Calculated properties

At the PET-OMAD-S (machine-learned potential) level, Ga2NAs (P-4m2) shows a shear modulus (Hill average) of 60.51 GPa, a Young's modulus (Hill average) of 152.0 GPa, an elastic constant C11 of 211.5 GPa, an elastic constant C12 of 35.08 GPa, an elastic constant C13 of 66.15 GPa and an elastic constant C33 of 176.3 GPa.
At the GFN1-xTB (tight binding) level, CSi5 (P3m1) shows a shear modulus (Hill average) of 43.94 GPa, a Young's modulus (Hill average) of 113.7 GPa, an elastic constant C11 of 136.4 GPa, an elastic constant C12 of 69.10 GPa, an elastic constant C13 of 52.14 GPa and an elastic constant C33 of 215.2 GPa.
According to MACE-MPA-0 (machine-learned potential), HfTi2SiO8 (C2/m) has a shear modulus (Hill average) of 117.5 GPa, a Young's modulus (Hill average) of 298.2 GPa, a Poisson's ratio (Hill average) of 0.269, a longitudinal speed of sound in a polycrystal of 8.057 km/s, a transverse speed of sound in a polycrystal of 4.527 km/s and an elastic Debye temperature of 687.3 K.
According to PET-OMat-S (machine-learned potential), Y2ZnP2Br2 (R3m) has a shear modulus (Hill average) of 11.31 GPa, a Young's modulus (Hill average) of 30.59 GPa, an elastic constant C11 of 61.22 GPa, an elastic constant C12 of 41.87 GPa, an elastic constant C13 of 18.76 GPa and an elastic constant C33 of 43.48 GPa.